Q: What does r2SCAN give for a (11-20)-oriented surface of MgCdHg2Te4 (R3m, No. 160) (4.6 Å thick film)?
A: The electron affinity χ is 3.43 eV.

Task: estimate the HSE06 result for the (110) surface of BaVS3 (Cmc21) (23.0 Å film) (remark: doubtful).
Answer: electron affinity χ 3.91 eV

Task: estimate the r2SCAN+D4 result for the (11-20) surface of RbGaSbH (P3m1) (8.7 Å film).
Answer: electron affinity χ 2.50 eV

Task: estimate the r2SCAN result for the (100) surface of InAl4Sb5 (I-4) (9.8 Å film).
Answer: electron affinity χ 4.21 eV

Q: What does HSEsol give for the (100) surface of Cs2PbCl2At2 (I4/mmm) (14.1 Å film)?
A: The electron affinity χ is 2.62 eV.

Q: What does HISS give for a (1 0 0)-oriented surface of Pb2CdSeTe2 (C2/m, No. 12) (13.0 Å thick film)?
A: The electron affinity χ is 3.57 eV.

Task: estimate the r2SCAN result for the (110) surface of Ba2Hf3O8 (C2/m) (17.1 Å film).
Answer: electron affinity χ 1.02 eV

Q: What does LDA give for a 2D form of InGaSe3 (Cmc21, No. 36) (N = 2 layers)?
A: The electron affinity χ is 5.10 eV.

Task: estimate the TM result for a (0 1 0)-oriented surface of Cr2Ag2SbS6 (C2/m, No. 12) (16.1 Å thick film).
Answer: electron affinity χ 4.46 eV

Q: What does PBEsol give for a (1 0 0)-oriented surface of BaPb2F5I (P4/nmm, No. 129) (6.0 Å thick film)?
A: The electron affinity χ is 3.30 eV.

Q: What does HSE06 give for a (1 1 0)-oriented surface of HfWO4 (I41md, No. 109) (4.8 Å thick film)?
A: The electron affinity χ is 3.85 eV.

Q: What does r2SCAN give for a (1 1 0)-oriented surface of RbCl2F (P4/mmm, No. 123) (11.2 Å thick film)?
A: The electron affinity χ is 3.67 eV.

Q: What does rVV10 give for a 2D form of Nb2Mo2S3Se5 (Cm, No. 8) (1 monolayer) (remark: doubtful)?
A: The electron affinity χ is 5.72 eV.

Task: estimate the PBEsol result for a (1 1 0)-oriented surface of BaCaCdAs2 (Cmc21, No. 36) (8.6 Å thick film).
Answer: electron affinity χ 2.25 eV

Q: What does WC give for a (1 0 0)-oriented surface of CdZn4Te5 (I-4, No. 82) (9.7 Å thick film)?
A: The electron affinity χ is 3.87 eV.

Task: estimate the PBEsol+D3(BJ) result for a 2D form of SnTeS4 (P2/m, No. 10) (N = 4 layers).
Answer: electron affinity χ 5.21 eV

Task: estimate the HISS+SOC result for a 2D form of BiNO4 (Aem2, No. 39) (N = 2 layers).
Answer: electron affinity χ 5.62 eV

Task: estimate the HSE06 result for the (10-10) surface of Y3AsS2 (P-3m1) (3.4 Å film) (remark: doubtful: the k-points may have missed a band edge, or a crossing of bands).
Answer: electron affinity χ 3.94 eV

Task: estimate the HSE06 result for the (10-10) surface of AlSiO3 (P-31m) (8.2 Å film).
Answer: electron affinity χ 1.62 eV

Q: What does rSCAN give for a (1 0 0)-oriented surface of Mg5S4Se (I4/mmm, No. 139) (3.7 Å thick film)?
A: The electron affinity χ is 3.20 eV.

Task: estimate the HSE06 result for a (0 1 0)-oriented surface of Co2V2O7 (C2/m, No. 12) (12.7 Å thick film) (remark: doubtful).
Answer: electron affinity χ 4.13 eV

Q: What does r2SCAN+D3(BJ) give for the (100) surface of GaAlBAs3 (Imm2) (3.8 Å film)?
A: The electron affinity χ is 3.71 eV.

Task: estimate the PBEsol result for a (11-20)-oriented surface of In3GaAs4 (P3m1, No. 156) (4.2 Å thick film).
Answer: electron affinity χ 3.65 eV

Q: What does HSE06 give for a (010) film of MgCdHgS3 (about 8 Å thick ({100} on the underlying tetragonal axes), with Se for the outermost S)?
A: The electron affinity χ is 3.95 eV.